First-principles data

compound & symmetry & system & method & remark & result \\
\hline
orthorhombic CsCaInS3 & #63 & gap: HSE06 & Meep, on r2SCAN with the gap of HSE06 & - & two-pitch best-focus delta of the mask 9.6 nm; dense-line contrast of the mask 99.8 % \\
trigonal Th2Pt2Au2InSn & #164 & gap: HSE06 & Meep, on PBEsol & - & two-pitch best-focus delta of the mask 8.5 nm; dense-line contrast of the mask 93.6 % \\
rhombohedral WO3 & #167 & gap: HSE06 & Meep, on r2SCAN with the gap of HSE06 & - & two-pitch best-focus delta of the mask 8.8 nm; dense-line contrast of the mask 94.1 % \\
tetragonal HfTiPt4Zn2 & #123 & gap: HSE06 & Meep, on PBEsol & - & two-pitch best-focus delta of the mask 7.6 nm; dense-line contrast of the mask 94.4 % \\
tetragonal SrRhAl4Si2 & #123 & gap: HSE06 & Meep, on r2SCAN & - & two-pitch best-focus delta of the mask 13.2 nm; dense-line contrast of the mask 92.1 % \\
orthorhombic La2HPO2 & #63 & gap: HSE06 & Meep, on r2SCAN+D4 with the gap of HSE06 & - & two-pitch best-focus delta of the mask 13.8 nm; dense-line contrast of the mask 99.8 % \\
PtIrO2 & R-3m & gap: HSE06 & Meep, on r2SCAN & - & two-pitch best-focus delta of the mask 13.8 nm; dense-line contrast of the mask 99.9 % \\
Nd2WO6 & P212121 & gap: HSE06 & Meep, on r2SCAN+U with the gap of HSE06 & - & two-pitch best-focus delta of the mask 9.2 nm; dense-line contrast of the mask 99.9 % \\
hexagonal ReRuB2 & #187 & gap: HSE06 & an index that was given by hand & with an index that was given by hand & two-pitch best-focus delta of the mask 6.4 nm; absorber thickness for OD = 3 at λ = 193 nm 35 nm; dense-line contrast of the mask 93.4 %; thin-film refractive index (n) at λ = 193 nm 2.23; film extinction coefficient at 193 nm 2.92 \\
tetragonal Bi4Ta6Nb12O13 & #123 & gap: HSE06 & Meep, on PBEsol & - & two-pitch best-focus delta of the mask 8.9 nm; dense-line contrast of the mask 93.2 % \\
tetragonal Na4In3AlTe8 & #81 & gap: HSE06 & Meep, on r2SCAN+rVV10 with the gap of HSE06 & - & two-pitch best-focus delta of the mask 6.3 nm; dense-line contrast of the mask 95.1 % \\
Ag4Cd4Ga3AlTe6Se6 & P1 & gap: HSE06 & Meep, on r2SCAN with the gap of HSE06 & - & two-pitch best-focus delta of the mask 5.7 nm; dense-line contrast of the mask 96.7 % \\
orthorhombic Ni2CrWO8 & #38 & gap: HSE06 & Meep, on r2SCAN with the gap of HSE06 & - & two-pitch best-focus delta of the mask 10.7 nm; dense-line contrast of the mask 100 % \\
orthorhombic SrAg2SiSe4 & #23 & gap: HSE06 & Meep, on r2SCAN with the gap of HSE06 & - & two-pitch best-focus delta of the mask 6.3 nm; dense-line contrast of the mask 98.6 % \\
orthorhombic Hf2TaPt6 & #63 & gap: HSE06 & Meep, on r2SCAN & - & two-pitch best-focus delta of the mask 8.7 nm; dense-line contrast of the mask 92.3 % \\
CaSc4Rh5 & P4/mmm & gap: HSE06 & an index that was given by hand & with an index that was given by hand & two-pitch best-focus delta of the mask 5.9 nm; absorber thickness for OD = 3 at λ = 193 nm 48 nm; dense-line contrast of the mask 95.3 %; thin-film refractive index (n) at λ = 193 nm 2.00; film extinction coefficient at 193 nm 2.20 \\